First-principles data

With WC, we obtain for a (100) film of ScCaSe2 (~8 Å slab cut parallel to {110} of the cubic parent structure, with Mg occupying the outermost Ca sites) an electron work function of 3.47 eV. With HSE06 hybrid DFT, we obtain for a neutral vacant indium site (VIn) (site 1 of 8) in a sheet of In8TeS2Se5 (supercell of 32 atoms) (remark: doubtful) an electron work function of 5.71 eV. Calculations on the (10-11) surface plane of Ni9W4 in R-3m (11.8-Å-thick slab) with r2SCAN meta-GGA yield an electron work function of 4.71 eV. With DFT (PBEsol), we obtain for the (001) surface of Ca8PtIn2 in C2/m (13.5 Å film) an electron work function of 3.02 eV. Calculations on the (100) surface plane of SnInPd3 in C2/m (19.4-Å-thick slab) with HSE06 hybrid DFT yield an electron work function of 4.26 eV. Calculations on the (100) surface of CaRhSiN in P4/nmm (5.8 Å film) with GAM (remark: doubtful) yield an electron work function of 3.66 eV. Calculations on the (0001) surface plane of Mo6Ta in R-3m (6.4-Å-thick slab) with DFT (PBEsol) yield an electron work function of 3.96 eV. With r2SCAN meta-GGA, we obtain for a (111) film of Pd6Zn2B (about 9 Å thick (on the ordered crystal's own axes), with Pt for the outermost Pd) an electron work function of 5.39 eV. Calculations on the (001) surface of IrNi2 in I4/mmm (15.4 Å film) with HSE06 hybrid DFT yield an electron work function of 4.78 eV. With r2SCAN meta-GGA, we obtain for the (001) surface plane of Pd4As in P-421c (8.5-Å-thick slab) an electron work function of 4.65 eV. Calculations on the (11-20) surface plane of GaV4GeC2 in P-6m2 (7.3-Å-thick slab) with HSE12 yield an electron work function of 3.91 eV. Calculations on the (110) surface plane of ZnRhRuTi in P4mm (8.6-Å-thick slab) with DFT-LDA yield an electron work function of 4.64 eV. Calculations on the (100) surface plane of AlInMg in P4/nmm (6.2-Å-thick slab) with DFT (PBEsol) yield an electron work function of 3.91 eV. With HSE03+SOC, we obtain for the (110) surface plane of SnAuMg2 in P4/mmm (6.9-Å-thick slab) an electron work function of 4.14 eV. Calculations on the (0001) surface plane of Cu3Pd3Pt in R-3 (8.7-Å-thick slab) with HSE06 hybrid DFT yield an electron work function of 5.23 eV. Calculations on the (100) surface plane of RbO8 in C2/m (10.5-Å-thick slab) with HSE06 hybrid DFT yield an electron work function of 5.20 eV. With BEEF-vdW, we obtain for the (001) surface plane of ZnZr2C in Cmcm (4.5-Å-thick slab) an electron work function of 3.58 eV. With v2-sregTM, we obtain for the (110) surface plane of AgPdYMg in F-43m (16.8-Å-thick slab) an electron work function of 3.46 eV. Calculations on the (11-20) surface plane of AlAg6 in R-3 (11.3-Å-thick slab) with HSE06 hybrid DFT yield an electron work function of 4.05 eV. Calculations on the (100) surface plane of CuLa3 in Imm2 (3.6-Å-thick slab) with HSE06 hybrid DFT yield an electron work function of 2.86 eV. With HSE06 hybrid DFT, we obtain for the (110) surface plane of Al2FeSc in P4/mmm (6.2-Å-thick slab) an electron work function of 3.66 eV. With DFT (PBEsol), we obtain for the (100) surface plane of NiPt3 in I4/mmm (3.8-Å-thick slab) an electron work function of 5.64 eV. Calculations on the (100) surface of RuRh3 in I4/mmm (3.8 Å film) with DFT (PBEsol) yield an electron work function of 5.19 eV. With DFT (PBEsol), we obtain for the (10-10) surface of delafossite AgAlO2 in R-3m (5.8 Å film) an electron work function of 5.69 eV. Calculations on the (100) surface plane of NiRh in I41/amd (9.0-Å-thick slab) with DFT (PBEsol) yield an electron work function of 5.17 eV. With HISS, we obtain for a (100) film of Ga2Sc4O (~8 Å thick, indexed on the ordered crystal's axes, outermost Sc replaced by Lu) an electron work function of 3.24 eV. Calculations on the (001) surface of CaAs2 in Pnma (15.5 Å film) with r²SCAN+D3(BJ)+SOC yield an electron work function of 3.47 eV. With DFT-LDA, we obtain for the (101) surface of Mg5Y in P4/mmm (13.3 Å film) an electron work function of 3.73 eV. Calculations on the (10-10) surface plane of CuCoRu in P-3m1 (4.5-Å-thick slab) with DFT (PBEsol) yield an electron work function of 4.77 eV. Calculations on the (311) surface plane of atokite (SnPd3) (3.6-Å-thick slab) with DFT (PBEsol) yield an electron work function of 4.82 eV. Calculations on a sheet of MgZnBi with DFT-LDA yield an electron work function of 4.14 eV. Calculations on the (110) surface plane of MoTi2Mg in P4/mmm (4.5-Å-thick slab) with r²SCAN+rVV10 yield an electron work function of 4.18 eV.